First-principles data

formula  space group  method  remark  magnetic moment [μB/atom]
KNa<sub>4</sub>LiAlAs<sub>3</sub>  P-1, triclinic  r²SCAN  -  0.00
Sr<sub>3</sub>V<sub>2</sub>WO<sub>9</sub>  P4/mmm, tetragonal  r²SCAN  -  0.00
Zn3H2I4  C2/c  HSE06  -  0.00
SnSiF<sub>6</sub>  R-3m, rhombohedral  HSE06+D3  -  0.00
CaO<sub>2</sub> (calcium peroxide)  P4<sub>2</sub>/mnm, tetragonal  r²SCAN  -  0.00
CdZnSb<sub>4</sub>  P4<sub>1</sub>, tetragonal  r²SCAN+rVV10  -  0.00
Cu2CdSiS4  Pmn21  r²SCAN  -  0.00
Li<sub>6</sub>TeS<sub>2</sub>  P-3m1, trigonal  HSE06+D3  -  0.00
GaAl2  P4/nmm  r²SCAN+rVV10  -  0.00
Rh<sub>8</sub>ZnSi<sub>3</sub>  Pm, monoclinic  r²SCAN  -  0.00
LaThRu2As2O2  P4mm  r²SCAN  -  0.00
Mn<sub>3</sub>FePd<sub>6</sub>  Cm, monoclinic  r²SCAN  -  0.00
CsInZrTe<sub>3</sub>  P2<sub>1</sub>/c, monoclinic  r²SCAN  -  0.00
KSrBi2O6  I-42m  r²SCAN  -  0.00
VMnFe<sub>5</sub>Co  C2/m, monoclinic  r²SCAN  -  1.87
LiZnAlAs<sub>2</sub>  P-4m2, tetragonal  HSEsol  -  0.00
LaCd<sub>2</sub>  P6/mmm, hexagonal  r²SCAN  the magnetic order is undecided  0.00
TlTmTe<sub>2</sub>  R-3m, rhombohedral  r²SCAN+rVV10  4f moments left out  0.00
orthorhombic magnesium silicon nitride  -  r²SCAN  -  0.00
AsP  P3m1, trigonal  r²SCAN+D4  -  0.00
CaMgSn  F-43m, cubic  r²SCAN  -  0.00
CdGa4ON4  Cmc21  r²SCAN  -  0.00
In<sub>3</sub>AlSe<sub>4</sub>  P3m1, trigonal  r²SCAN  -  0.00
SiS<sub>2</sub> (silicon disulfide)  P2<sub>1</sub>/c, monoclinic  r²SCAN+rVV10  -  0.00
LiNb(BO<sub>3</sub>)<sub>2</sub>  R-3, rhombohedral  r²SCANh  -  0.00
MgCd<sub>2</sub>Sb<sub>2</sub>  P4<sub>2</sub>/nmc, tetragonal  r²SCAN  -  0.00
Pb<sub>4</sub>AsP<sub>3</sub>  P-1, triclinic  r²SCAN+rVV10  -  0.00
NiS  Pm-3m  r²SCAN  the magnetic order is undecided  0.11
Bi2Ge3Se6  P21  r²SCAN+D4  -  0.00
ScPt<sub>3</sub>Ga<sub>6</sub>  P6<sub>3</sub>/mcm, hexagonal  r²SCAN  -  0.00
spinel Lu<sub>2</sub>CdS<sub>4</sub>  -  r²SCAN+rVV10  -  0.00
ZnSi<sub>3</sub>P<sub>2</sub>  I-4m2, tetragonal  HSE06  -  0.00